Calculations on Sr₃Ta₄O₁₂ (#204) with r²SCAN yield a ρ_calc of 7.68 g cm⁻³, a decomposition energy (negative if stable) of 25 meV atom⁻¹, a cohesive energy of 6.95 eV per atom and a D(EF) of 0.18 per eV per atom. With r²SCAN, we obtain for Fe₈Zn (#139) a ρ_calc of 7.92 g cm⁻³, a decomposition energy (negative if stable) of 14 meV atom⁻¹, a cohesive energy of 4.30 eV per atom and a D(EF) of 0.60 per eV per atom. With r²SCAN, we obtain for PrRuSi (Pnma) a ρ_calc of 7.82 g cm⁻³, a decomposition energy (negative if stable) of 106 meV atom⁻¹ and a D(EF) of 0.66 per eV per atom. Calculations on Ca3ZnSi2 (P21/m) with r²SCAN yield a ρ_calc of 2.82 g cm⁻³, a decomposition energy (negative if stable) of 62 meV atom⁻¹, a cohesive energy of 3.32 eV per atom and a D(EF) of 0.10 per eV per atom.